{"compound": "TaPtZn2", "space_group": "P4mm", "method": "PET-OMat-S (machine-learned potential)", "atomic volume [Å³/atom]": 15.4}
{"compound": "TaMnPt2", "space_group": "I4/mmm", "system": "(100) surface, 3.9 Å film", "method": "HSE03", "remark": "doubtful: it includes the strain energy of another functional's geometry", "surface energy [J m-2]": 1.94}
{"compound": "W2Ga2Al7", "space_group": "C2/m", "method": "GGA-PBEsol", "frequency of the lowest Γ-point optical mode (negative values denote imaginary frequencies) [cm^-1]": 75.04}
{"compound": "orthorhombic Ni3Cu4Mo", "space_group": "Pmm2", "method": "r²SCAN", "DOS within ~0.4 eV of EF [states/eV per atom]": 0.845, "arithmetic mean of the Voigt and Reuss shear moduli [GPa]": 61.84, "E_Hill [GPa]": 167.6, "Poisson's ratio (Hill)": 0.355, "aggregate compressional wave velocity VP [km s⁻¹]": 5.423, "S-wave velocity of the polycrystalline material [km s⁻¹]": 2.572}
{"compound": "monoclinic ordered KAlSe0.5S0.5Te", "space_group": "C2", "method": "r²SCAN", "bulk modulus B0 [GPa]": 26}
{"compound": "monoclinic Sb2AsS2", "space_group": "C2/m", "system": "atomically thin sheet, 3L", "method": "DFT-LDA", "CBM depth below vacuum [eV]": 4.10}
{"compound": "trigonal Nb2Ta4C3", "space_group": "P3m1", "system": "point defect N_{C} (site 1 of 3), on 1 of 12 sublattice sites", "method": "optB88-vdW", "remark": "doubtful: it includes the strain energy of another functional's geometry", "substitution energy E_sub [eV]": -1.10}
{"compound": "In5Ag12Au2", "system": "film, in (100) orientation,, roughly 13 angstroms thick, using the ordered phase's crystallographic axes", "method": "vdW-DF2", "DOS within ~0.2 eV of EF [states/eV per atom]": 0.333}
{"compound": "HgSnBi2", "space_group": "Fm-3m", "system": "Ga substituting for Sn, 1 in 8", "method": "HISS", "DOS within ~0.4 eV of EF [states/eV per atom]": 0.526}
{"compound": "NaLiMn2Cl6", "space_group": "R3", "method": "PBEsol+DMFT", "largest screened d-shell local moment in the paramagnetic phase [μ_B]": 4.863, "maximum instantaneous local moment of a d shell [μ_B]": 4.876}
{"compound": "monoclinic Sn3Ti2Se10", "space_group": "C2/m", "system": "atomically thin sheet, 2L", "method": "rVV10", "average nearest-neighbour interatomic distance [angstrom]": 2.644, "thickness t measured between outermost atomic centres [angstrom]": 9.638, "mean layer spacing [angstrom]": 6.141}
{"compound": "orthorhombic Ru3TaTi2(010) surface", "space_group": "Cmmm", "system": "6.5 Å thick film", "method": "GGA-PBEsol", "DOS within ~0.2 eV of EF [states/eV per atom]": 0.819}